| Compound | Symmetry | System | Theory | Result |
|---|---|---|---|---|
| cubic CdCsBr<sub>3</sub> | - | temperature: 600, doping: 21 | a constant relaxation time in r²SCAN with spin-orbit coupling | thermopower at 600 K for hole doping of 10²¹ cm⁻³ within the constant scattering time approximation 192 μV K⁻¹ |
| P<sub>4</sub>Se<sub>3</sub> | No. 160 | temperature: 600, bands: hse06, doping: 21 | Boltzmann transport at a constant relaxation time (r²SCAN's bands fitted to HSE06's, with spin-orbit coupling) | thermopower at 600 K for hole doping of 10²¹ cm⁻³ within the constant scattering time approximation 165 μV K⁻¹; hole conductivity effective mass at p = 10²¹ cm⁻³ and 600 K 1.51 m₀; p-type Fermi surface complexity factor N<sub>v</sub>*K* (10²¹ cm⁻³, 600 K) 3.5; p-type PF_max (600 K, τ = 10 fs) 50.4 μW/(cm K²); doping-optimized p-type power factor along the most favorable axis at 600 K for a 10 fs scattering time 64.1 μW/(cm K²); best-to-worst-axis S²σ ratio at 600 K, at the hole concentration that maximizes the best-axis S²σ 2.8 |
| SrCaO2 | R-3m | temperature: 600, bands: hse06, doping: 21 | Boltzmann transport at a constant relaxation time (r²SCAN's bands fitted to HSE06's, with spin-orbit coupling) | thermopower at 600 K for hole doping of 10²¹ cm⁻³ within the constant scattering time approximation 208 μV K⁻¹; hole conductivity effective mass at p = 10²¹ cm⁻³ and 600 K 1.69 m₀; p-type Fermi surface complexity factor N<sub>v</sub>*K* (10²¹ cm⁻³, 600 K) 5.3; p-type PF_max (600 K, τ = 10 fs) 71.8 μW/(cm K²); doping-optimized p-type power factor along the most favorable axis at 600 K for a 10 fs scattering time 71.8 μW/(cm K²); best-to-worst-axis S²σ ratio at 600 K, at the hole concentration that maximizes the best-axis S²σ 1.0 |
| Ca2FePdH6 | Fm-3m | temperature: 600, bands: hse06, doping: 21 | Boltzmann transport at a constant relaxation time (r²SCAN's bands fitted to HSE06's, with spin-orbit coupling) | thermopower at 600 K for hole doping of 10²¹ cm⁻³ within the constant scattering time approximation 209 μV K⁻¹; hole conductivity effective mass at p = 10²¹ cm⁻³ and 600 K 0.80 m₀; p-type Fermi surface complexity factor N<sub>v</sub>*K* (10²¹ cm⁻³, 600 K) 16.6; p-type PF_max (600 K, τ = 10 fs) 154.1 μW/(cm K²); doping-optimized p-type power factor along the most favorable axis at 600 K for a 10 fs scattering time 154.1 μW/(cm K²); best-to-worst-axis S²σ ratio at 600 K, at the hole concentration that maximizes the best-axis S²σ 1.0 |
| Sc<sub>2</sub>CuLiO<sub>2</sub>Se<sub>2</sub> | No. 115 | temperature: 600, bands: hse06, doping: 21 | Boltzmann transport at a constant relaxation time (r²SCAN's bands fitted to HSE06's, without spin-orbit coupling) | thermopower at 600 K for hole doping of 10²¹ cm⁻³ within the constant scattering time approximation 149 μV K⁻¹; hole conductivity effective mass at p = 10²¹ cm⁻³ and 600 K 0.76 m₀; p-type Fermi surface complexity factor N<sub>v</sub>*K* (10²¹ cm⁻³, 600 K) 7.9; p-type PF_max (600 K, τ = 10 fs) 83.6 μW/(cm K²); doping-optimized p-type power factor along the most favorable axis at 600 K for a 10 fs scattering time 125.4 μW/(cm K²); best-to-worst-axis S²σ ratio at 600 K, at the hole concentration that maximizes the best-axis S²σ 46.7 |
| Ti3Nb3SbTe13 | R3m | temperature: 600, bands: hse06, doping: 21 | Boltzmann transport at a constant relaxation time (r²SCAN's bands fitted to HSE06's, with spin-orbit coupling) | thermopower at 600 K for hole doping of 10²¹ cm⁻³ within the constant scattering time approximation 162 μV K⁻¹; hole conductivity effective mass at p = 10²¹ cm⁻³ and 600 K 4.91 m₀; p-type Fermi surface complexity factor N<sub>v</sub>*K* (10²¹ cm⁻³, 600 K) 0.6; p-type PF_max (600 K, τ = 10 fs) 15.4 μW/(cm K²); doping-optimized p-type power factor along the most favorable axis at 600 K for a 10 fs scattering time 16.1 μW/(cm K²); best-to-worst-axis S²σ ratio at 600 K, at the hole concentration that maximizes the best-axis S²σ 1.1 |